First-principles data

Formula, Case, Theory, Remark, Result
Ga2O3 (0001) (R-3c)/Mo (111) (Im-3m), -, r²SCAN+rVV10, an idealized interface; this method failed its lab check, reciprocal of the relaxed-ion interface capacitance per unit area 0.1 m²/F; static EOT adder with relaxed ions 0.0 Å
P-4m2 AlGaAs2(100) [zincblende (110)] on F-43m BAs(110), -, r²SCAN+rVV10, -, work of separation W_sep 1.13 J m⁻²; minimum distance across the interface d_min 2.05 Å; interfacial dipole -0.55 eV
Ho on top of GaP (110), -, r2SCAN meta-GGA, -, specific interfacial energy -3.41 J m⁻²
interface of ZnSe1−xTex (x = 0.9375) with InxGa1−xAs (x = 0.75) on In0.75Ga0.25As(110), -, HSE06 + SOC, this method failed a lab check: barrier for electrons, CBO (second layer − the first layer) -1.464 eV
PbHfO3/Sr0.5Pb0.5HfO3 on SrZrO3(001), -, a dielectric-dependent hybrid + SOC, -, VBO (first layer − the second layer) 0.050 eV; theoretical E_g(first layer) 3.497 eV; theoretical E_g(second layer) 4.297 eV
amorphous Y0.7Hf0.3O1.2N0.3/GaN, -, r2SCAN meta-GGA, a learned potential made the glass, density of the dielectric 6.178 g/cm³; insulator ε_∞ 4.308
P63/mmc Ti(0001) on P63/mmc WSe2(0001), -, r²SCAN+rVV10, this method failed a lab check: work of separation, work of separation W_sep 1.47 J m⁻²
Ba (110) bonded to Ti-terminated 211 MAX-structured Ti2AlC (0001), -, r²SCAN+rVV10, -, work of separation W_sep 1.85 J m⁻²; work of adhesion (lesser of the work of separation and twice the metal surface energy) 0.80 J m⁻²; contact angle θ 0 degrees; interface distance d_int 3.06 Å
GaO2H (100) (Pnma)/TiPtSn (110) (F-43m), -, r²SCAN+rVV10, -, work of separation W_sep 1.62 J m⁻²; minimum distance across the interface d_min 1.82 Å; interfacial dipole -0.47 eV
Lu (0001) (P6_3/mmc)/V2AlC (0001) (P6_3/mmc), -, r²SCAN+rVV10, -, work of separation W_sep 3.64 J m⁻²; minimum distance across the interface d_min 2.76 Å; CPD -1.22 eV
TaNi2 on Ga2AsSb(110), -, r²SCAN with HSE06 band edges, this method failed its lab check, electron injection barrier -0.03 eV; hole injection barrier 0.44 eV
Si3N4 (10-10) (P6_3/m)/CuInS2 (110) (I-42d), -, r²SCAN+rVV10, -, work of separation W_sep 1.39 J m⁻²; minimum distance across the interface d_min 1.91 Å; interfacial dipole -0.23 eV
FePd (101) (P4/mmm) contact to PdF4 (010) (Fdd2), -, r²SCAN+rVV10 with HSE06 band edges, this method failed a lab check: a barrier's change between two metals on one substrate, electron injection barrier 0.50 eV; hole injection barrier 2.46 eV
TiN (100) (Fm-3m) contact to Ba4As2O (001) (I4/mmm), -, r²SCAN+rVV10 with HSE06 band edges, this method failed a lab check: a barrier's change between two metals on one substrate, electron injection barrier -0.19 eV; hole injection barrier 1.32 eV
P63/mmc Zr2InN(0001) on Cmc21 Bi2SiO5(100), -, r²SCAN+rVV10, this method failed a lab check: work of separation, work of separation W_sep 5.38 J m⁻²
In2Se3-oct/GaSe van der Waals heterostructure, -, r²SCAN+rVV10 with HSE06 band edges, -, CBO (top layer − the bottom layer) -1.919 eV
GdNbO4 (110) (C2/c)/CdTe (110) (F-43m) heterojunction, -, r²SCAN+rVV10 with HSE06 band edges, 4f levels left out, VBO (film − the substrate) -1.90 eV; CBO (film − the substrate) 2.00 eV
Re(0001) on LaAlO3(11−20) (rhombohedral perovskite structure), -, r²SCAN+rVV10 with HSE06 band edges, -, electron injection barrier 1.49 eV
interfacial Bi occupying the Si site in the C54-TiSi2(010)/Si(001) contact, 1.35×10¹⁴ per cm², HSE06 hybrid DFT, an idealized interface; the same calculation in r2SCAN failed its lab check, "electron Schottky barrier height shift, doped minus undoped -0.10 eV"
Cmcm ScGe2(010) on Cmc21 SrBi2Ta2O9(100), -, r²SCAN+rVV10, -, minimum distance across the interface d_min 2.01 Å; interfacial dipole 0.35 eV
NbN (100) (Fm-3m)/AuBr (001) (P4_2/ncm), -, r²SCAN+rVV10, this method failed a lab check: work of separation, work of separation W_sep 0.71 J m⁻²
"F-43m AlAs(110) on P-4m2 InGaP2(100) [zincblende (110)], fit 2", -, r²SCAN+rVV10, not checked against measurements, VBO (film − the substrate) -0.21 eV; CBO (film − the substrate) 0.08 eV
CdS (10-10) (P6_3mc)/CrI3 (0001) (R-3) heterojunction, -, r²SCAN+rVV10 with HSE06 band edges, -, VBO (film − the substrate) -0.39 eV; CBO (film − the substrate) 0.32 eV
amorphous AlLaO3 on 4H-SiC, -, r2SCAN meta-GGA, a learned potential made the glass, density of the dielectric 4.780 g/cm³; insulator ε_∞ 3.421